DFT results

At the r2SCAN+rVV10 level, the reaction N-H* + CoCp(CO)2 → N-Co(CO)2* + CpH (CoCp(CO)2 = dicarbonyl(cyclopentadienyl)cobalt) on amorphous Si3N4 with 4.3 NH2 and 4.3 NH per nm² (1.16 nm² cell) (remark: its edge-sharing tetrahedra may be unusually reactive; one patch of a glass that a learned potential made; the slab has a lower form) shows a product-state length of the newly formed Co–N bond of 1.87 Å.